Calculated properties

1. NaRb2As(11-20) (space group P63/mmc, hexagonal), film 10.8 angstroms in thickness: DFT-HSE06 ionization energy 2.78 eV